Calculated properties

- F-terminated bixbyite In2O3(111) (3.4 F nm⁻²), ligand transfer F* + Al(CH3)3 → CH3* + AlF(CH3)2, which hands CH3 to a top In atom (originally bonded to 3 O and 3 F; already with 1 CH3 in place of as many F), 1.78 nm² surface cell: r2SCAN+rVV10 (remark: other bonds change too; the reagent may bind far more strongly at the surface's O) zero-point energy correction to the activation barrier, relative to the adsorbed state 0.02 eV
- α-cristobalite SiO2(101) with 4.9 single silanols per nm², reaction Zn-O-H* + Ti(OMe)4 → Zn-O-Ti(OMe)3* + MeOH (next cycle's ligand exchange; following O-H* + ZnMe2 → O-ZnMe* + CH4 and then O-ZnMe* + H2O → O-Zn(OH)* + CH4; the grafted Zn is bonded to one O and one OH of the surface), 1.63 nm² cell: r2SCAN+rVV10 zero-point correction to the barrier height measured from the adsorbed reactants -0.11 eV, ΔZPE (separated reactants → transition state) -0.07 eV, ZPE(adsorbed pre-reaction complex) − ZPE(separated reactants) 0.04 eV, ZPE(separated products) − ZPE(separated reactants) -0.01 eV
- amorphous form of AlF3, ligand transfer F* + Hacac → acac* + HF, which hands acac to a top Al atom (originally bonded to 5 F), 1.39 nm² surface cell: r2SCAN+rVV10 (remark: one site of one small amorphous model) zero-point energy correction to the activation barrier, relative to the adsorbed state -0.08 eV, ΔZPE of the transition state relative to the separated reactants -0.05 eV, zero-point energy change upon adsorption prior to reaction 0.04 eV
- clean Ge(001)-2x1, reaction AsH2C(CH3)3(g) → AsHC(CH3)3* + H* (dissociative adsorption; AsHC(CH3)3 goes to the Ge atom and H to the Sn atom) at the two atoms of one dimer (bare Ge and bare Sn), 2.56 nm² surface cell: r2SCAN+rVV10 ΔZPE‡ (transition state minus adsorbed state) -0.09 eV, ZPE(TS) − ZPE(separated reactants) -0.08 eV, ZPE shift of the initial-state adsorption energy (before reaction) 0.02 eV, change in zero-point energy from the separated reactants to the product -0.02 eV
- otherwise clean Ge(001)-2×1, reaction CH2* → CH* + H* (decomposition of an adsorbed fragment; the group's H moves to a surface Ge atom that is bonded to its site) bridging neighbouring atoms of two dimers in one row (Ge and Ge), 2.56 nm² cell: r2SCAN+rVV10 (remark: the surface rearranged as it relaxed) ΔE_ZPE of activation -0.21 eV
- bare diamond(100), with symmetric dimers (2×1), etch step CF4(g) → CF3 (on 1 C) + F (on 1 C) (CF4 breaking its C-F bond), 1.01 nm² cell: r2SCAN+rVV10 (remark: r2SCAN+rVV10's magnetism here may be an artefact) ΔZPE‡ (relative to the adsorbed state) -0.09 eV, ΔZPE (separated reactants → TS) -0.06 eV, zero-point energy term in the adsorption energy of the pre-reaction complex 0.03 eV, ΔZPE_rxn (separated reactants → product) 0.06 eV
- H/Si(111) at a coverage of one H on every top-layer Si atom, etch step (*Si)GeH2Cl + H2O(g) → *SiH + GeH2Cl(OH)(g) (H2O breaking the last Ge-Si back bond), 1.15 nm² surface cell: r2SCAN+rVV10 ΔZPE‡ (relative to the adsorbed state) -0.04 eV, ΔZPE (separated reactants → TS) 0.00 eV, zero-point energy term in the adsorption energy of the pre-reaction complex 0.04 eV, ZPE(separated products) − ZPE(separated reactants) -0.01 eV
- NH2/NH-terminated β-Si3N4(10-10) (4.5 NH2/nm², 4.5 NH/nm²), etch step (*N)3SiF + HF(g) + NH3(g) → (*N)2SiF2 + *NH + NH3(g) (HF breaking the Si-N back bond, with NH3 as the proton's relay), 1.32 nm² surface cell: r2SCAN+rVV10 ΔZPE‡ (relative to the adsorbed state) 0.02 eV, ΔZPE (separated reactants → TS) 0.16 eV, zero-point energy correction to the co-adsorption energy of the two reactant molecules 0.14 eV, ZPE(separated products) − ZPE(separated reactants) 0.12 eV
- (110) surface of RuAl with 9.0 terrace F per nm², etch step *RuF3 + *F → RuF4(g) (the Ru is an adatom, and takes F from the terrace), 1.00 nm² surface cell: r2SCAN+rVV10 (remark: a structure isn't fully relaxed; its electronic state is in doubt; other bonds change too; r2SCAN+rVV10's magnetism here may be an artefact; the saddle may be that of another motion) ZPE correction to the activation energy (from the start of the reaction path) -0.01 eV
- (0001) surface of α-Al2O3, hydroxylated with 15.3 bridging OH per nm², reaction O-H* + Nb(OEt)5 → O-Nb(OEt)4* + EtOH (first ligand exchange), 1.37 nm² supercell: r2SCAN+rVV10 zero-point correction to the barrier height measured from the adsorbed reactants -0.13 eV, ΔZPE (separated reactants → transition state) -0.15 eV, ZPE(adsorbed pre-reaction complex) − ZPE(separated reactants) -0.01 eV, ZPE(separated products) − ZPE(separated reactants) -0.03 eV
- hydroxylated wurtzite ZnO(0001) with 5.6×10¹⁴ cm⁻² bridging OH groups, reaction O-SnMe3* + H2O → O-SnMe2(OH)* + CH4 (co-reactant's ligand exchange; following O-H* + SnMe4 → O-SnMe3* + CH4; the grafted Sn is bonded to one O of the surface), 1.08 nm² surface cell: r2SCAN+rVV10 (remark: the polar slab has an unscreened field; the saddle covers only a later part of the step) ΔZPE‡ (transition state minus adsorbed state) -0.12 eV, ZPE(TS) − ZPE(separated reactants) 0.03 eV
- monoclinic HfO2(-111) surface, hydroxylated to 2.3 terminal OH nm⁻² and 2.3 bridging OH nm⁻², with 2.3 H2O nm⁻², reaction O-H* + AlMe3 → O-AlMe2* + CH4 (first ligand exchange), 1.31 nm² surface cell: r2SCAN+rVV10 (remark: other bonds change too) ΔZPE‡ (transition state minus adsorbed state) -0.10 eV, ZPE shift of the initial-state adsorption energy (before reaction) 0.07 eV